Au in Fm-3m, No. 225, Ta_Au center by r2SCAN + defect scattering theory → residual resistivity per atomic percent in the dilute limit 15.0 μΩ cm per at.%
RhSi in P213, Si vacancy by PBEsol + defect scattering theory (remark: not checked against measurements; only the initial slope, as a whole at.% may add far less; may not be converged with the cell's size) → residual resistivity per atomic percent in the dilute limit 561 μΩ cm per at.%
YSi in Cmcm, No. 63, v_Si center by RPBE + defect scattering theory (remark: not checked against measurements; it's magnetic in only some functionals) → orientationally averaged specific residual resistivity (dilute limit) 69.7 μΩ cm per at.%
Ni2Al3 in P-3m1, No. 164, off-center F on the Al site, Al(2d) site by r2SCAN + defect scattering theory (remark: not checked against measurements) → orientationally averaged specific residual resistivity (dilute limit) 28.1 μΩ cm per at.%, dilute-limit defect resistivity per at.% for current along a 22.1 μΩ cm per at.%, out-of-plane (c-axis) residual resistivity per at.%, dilute limit 40.1 μΩ cm per at.%
CuAl2 in I4/mcm, No. 140, Ge_Al center by PBEsol + defect scattering theory (remark: not checked against measurements) → orientationally averaged specific residual resistivity (dilute limit) 1.67 μΩ cm per at.%
CoSi2 in Fm-3m, Pt on Si's site by RPBE + defect scattering theory (remark: not checked against measurements) → residual resistivity per atomic percent in the dilute limit 28.1 μΩ cm per at.%
NiSi in Pnma, No. 62, off-center C on the Ni site by LAK + defect scattering theory (remark: not checked against measurements) → orientationally averaged specific residual resistivity (dilute limit) 29.5 μΩ cm per at.%
Al3Nb in I4/mmm, No. 139, W_Al center, Al(4d) site in the D0_22 phase by LAK + defect scattering theory (remark: not checked against measurements; only the initial slope, as a whole at.% may add far less; may not be converged with the cell's size; spin-orbit coupling would change it) → orientationally averaged specific residual resistivity (dilute limit) 206 μΩ cm per at.%
ScAl in Pm-3m, off-center Cl on Al's site by r2SCAN + defect scattering theory (remark: not checked against measurements) → residual resistivity per atomic percent in the dilute limit 22.3 μΩ cm per at.%
CoSi in P213, No. 198, Ar_Si center by PBEsol + defect scattering theory (remark: not checked against measurements; only the initial slope, as a whole at.% may add far less; it's magnetic in only some functionals; may not be converged with the cell's size) → residual resistivity per atomic percent in the dilute limit 1390 μΩ cm per at.%
Zr4Al3 in P6/mmm, No. 191, Al_Zr center, Zr(2d) site by LAK + defect scattering theory (remark: not checked against measurements) → orientationally averaged specific residual resistivity (dilute limit) 19.3 μΩ cm per at.%
TiSi2 in Fddd, No. 70, Rh_Si center, a shortest, b intermediate, c longest by r2SCAN + defect scattering theory (remark: not checked against measurements) → orientationally averaged specific residual resistivity (dilute limit) 37.6 μΩ cm per at.%, dilute-limit defect resistivity per at.% for current along a 33.2 μΩ cm per at.%, b-axis residual resistivity per atomic percent in the dilute limit 36.4 μΩ cm per at.%, out-of-plane (c-axis) residual resistivity per at.%, dilute limit 43.3 μΩ cm per at.%
NbSi2 in P6222, No. 180, N_Si center by RPBE + defect scattering theory (remark: not checked against measurements) → orientationally averaged specific residual resistivity (dilute limit) 36.8 μΩ cm per at.%
Ru in P63/mmc, No. 194, Te_Ru center by r2SCAN + defect scattering theory → orientationally averaged specific residual resistivity (dilute limit) 8.81 μΩ cm per at.%, dilute-limit defect resistivity per at.% for current along a 9.38 μΩ cm per at.%, out-of-plane (c-axis) residual resistivity per at.%, dilute limit 7.69 μΩ cm per at.%
MoSi2 in I4/mmm, Nb on Mo's site by RPBE + defect scattering theory (remark: not checked against measurements; only the initial slope, as a whole at.% may add far less; may not be converged with the cell's size) → orientationally averaged specific residual resistivity (dilute limit) 21.6 μΩ cm per at.%
W in Im-3m, No. 229, Cl_W center by r2SCAN + defect scattering theory (remark: spin-orbit coupling would change it) → residual resistivity per atomic percent in the dilute limit 11.1 μΩ cm per at.%
Mo3Al in Pm-3n, No. 223, O_i center by PBEsol + defect scattering theory (remark: not checked against measurements) → residual resistivity per atomic percent in the dilute limit 23.0 μΩ cm per at.%
Al in Fm-3m, Os on Al's site by r2SCAN + defect scattering theory → residual resistivity per atomic percent in the dilute limit 6.41 μΩ cm per at.%
NiAl in Pm-3m, No. 221, In_Ni center by PBEsol + defect scattering theory (remark: not checked against measurements; may not be converged with the cell's size) → residual resistivity per atomic percent in the dilute limit 1.96 μΩ cm per at.%
Nb in Im-3m, No. 229, Ru_Nb center by RPBE + defect scattering theory → residual resistivity per atomic percent in the dilute limit 1.50 μΩ cm per at.%
Al3Hf in I4/mmm, No. 139, Al_Hf center, D0_22 structure by PBEsol + defect scattering theory (remark: not checked against measurements) → orientationally averaged specific residual resistivity (dilute limit) 27.2 μΩ cm per at.%
HfAl in Cmcm, Al on Hf's site by r2SCAN + defect scattering theory (remark: not checked against measurements) → orientationally averaged specific residual resistivity (dilute limit) 29.7 μΩ cm per at.%, dilute-limit defect resistivity per at.% for current along a 14.4 μΩ cm per at.%, b-axis residual resistivity per atomic percent in the dilute limit 40.8 μΩ cm per at.%, out-of-plane (c-axis) residual resistivity per at.%, dilute limit 34.0 μΩ cm per at.%
PtSi in Pnma, No. 62, P_Si center by RPBE + defect scattering theory (remark: not checked against measurements; the crystal distorts easily, so it may depend on the cell) → orientationally averaged specific residual resistivity (dilute limit) 8.97 μΩ cm per at.%
CaSi2 in R-3m, No. 166, off-center Ca on the Si site, Si 6c site with nearest-neighbor Si at 2.38 Å by LAK + defect scattering theory (remark: not checked against measurements; a host atom left its site as it relaxed) → orientationally averaged specific residual resistivity (dilute limit) 128 μΩ cm per at.%